With SOGGA, we obtain for a neutral Zr-on-Pb antisite defect in Pb3 Se1 Zr5 (P6_3/mcm) (36-atom supercell, referenced to the pure elements) (remark: doubtful: it includes the strain energy of another functional's geometry) a defect formation enthalpy ΔH_f of 1.67 eV.

With vdW-DF-cx, we obtain for a (10-10)-oriented Sc2 Te3 surface (R-3) (slab thickness = 8.1 Å) a conduction band minimum below the vacuum level of 4.51 eV.

Calculations on a (110)-oriented Co1 Fe5 Ni4 surface (P4/mmm) (slab thickness = 5.2 Å) with DFT-HSE06 (remark: doubtful: it includes the strain energy of another functional's geometry) yield a γ_surf of 1.94 J m⁻².

Calculations on a (001) film of TbScGe (about 8 Å thick) with DFT-PBEsol yield a vacuum work function of 2.43 eV.

Calculations on neutral H in an interstitial position in Ag2 Sr1 Zn1 (R3m) (32-atom supercell, referenced to the pure elements) with DFT-r2SCAN yield a defect formation enthalpy ΔH_f of -0.29 eV.

With r2SCAN+D3(BJ), we obtain for substitutional Hg on the Zn site (site 2 of 2) in Cd1 Te3 Zn2 (C222_1) (substituted fraction x = 1/8) a ΔE_sub of 0.73 eV.

Calculations on neutral O in an interstitial position in Ga1 Nb4 S8 (F-43m) (26-atom supercell, referenced to the pure elements) with DFT (LDA) (remark: doubtful: it includes the strain energy of another functional's geometry) yield a defect formation enthalpy ΔH_f of -0.95 eV.

With DFT-HSE06, we obtain for a neutral Pd vacancy (site 2 of 3) in LaPd6Cu6 (C2/m) (26-atom cell) a density of states within about 0.4 eV of the Fermi energy of 0.234 states/eV per atom.

Calculations on a (100)-oriented ordered Mg0.5Zn0.5Se surface (Pmn2_1) (slab thickness = 4.1 Å) with DFT-HSE06 yield a calculated E_g (direct) of 3.753 eV.

Calculations on Al1 Mn1 (P4/mmm) with DFT-HSE06 yield a density of states within about 0.2 eV of the Fermi energy of 0.484 states/eV per atom, an electron spin polarization in an energy window around E_F of -52.04 % and a largest on-site spin moment of 3.494 μ_B. In experiments on Al1 Mn1 (τ, P4/mmm), the ordered moment is 1.94 μB (for Mn).

Calculations on a neutral Zr-on-vanadium antisite defect in F6 V1 Zr1 (I4/mmm) (32-atom host supercell) with DFT-HSE06 yield a calculated widest DOS gap near the Fermi level E_F of 1.666 eV, a calculated occupied-unoccupied gap of 0.000 eV, a total magnetization of the cell of 1 μ_B and a largest on-site spin moment of 2.694 μ_B.

With r2SCAN+rVV10, we obtain for a (010)-oriented O3 V1 Zn1 surface (Cmcm) (slab thickness = 10.2 Å) an ionization potential of 5.64 eV.